DFT results

Task: estimate the r2SCAN+rVV10 result for SiH3(NEt2) adsorbed on amorphous Al2O3 with 7.2 OH per nm² (adsorbed without dissociation, 0.90/nm²) (remark: one small patch, and a learned potential made the glass; the surface is metastable, as it has a lower form).
Answer: minimum N-Al distance between adsorbate N and surface Al 2.12 Å, largest change in silicon-nitrogen bond length on adsorption 0.087 Å, largest change in carbon-nitrogen bond length on adsorption 0.053 Å and largest change in silicon-hydrogen bond length on adsorption -0.010 Å

Q: What does rev-vdW-DF2 give for N(CH<sub>3</sub>)<sub>2</sub> on the Al/Ni-terminated (110) surface of NiAl at an initial Cl coverage of 7.5 atoms nm⁻² (slab cell with a surface area of 0.94 nm²)?
A: The nearest surface Al distance from adsorbate N is 2.03 Å, the maximum C-H bond length within the adsorbate is 1.12 Å and the internal C-N bond length of the adsorbate is 1.48 Å.

Q: What does rev-vdW-DF2 give for CH<sub>3</sub>NH<sub>2</sub> on the mixed aluminum/rhodium-terminated RhAl (110) surface?
A: The nearest surface Al distance from adsorbate N is 2.08 Å, the internal C-H bond length of the adsorbate is 1.10 Å, the internal C-N bond length of the adsorbate is 1.49 Å and the internal N-H bond length of the adsorbate is 1.03 Å.

Q: What does vdW-DF2 give for NH<sub>3</sub>(ads) on clean Al(111) (adsorbed without dissociation, 0.91/nm²)?
A: The minimum N-Al distance between adsorbate N and surface Al is 2.18 Å.